Computed values

| crystal | method | energy from the start [eV] |
|---|---|---|
| Si: the Si(001) surface with 1 B, 1 C, 1 Si and 1 H added, structure d01f06 | r2SCAN | -0.42 |